Mg2NF (space group R-3m, No. 166) was studied in HSE06, where its calculated band gap E_g equals 2.02 eV.
Mg2Cd2ZnS5 (space group Imm2) was studied in PET-MAD-S 1.6 (machine-learned potential), where its Voigt–Reuss–Hill shear modulus equals 20.81 GPa, its Hill-averaged Young's modulus equals 56.16 GPa, its Poisson's ratio (Hill) equals 0.349, its longitudinal wave velocity of the polycrystalline aggregate equals 4.999 km/s, its polycrystalline shear wave velocity equals 2.405 km/s and its Debye characteristic temperature from elastic data equals 282.9 K.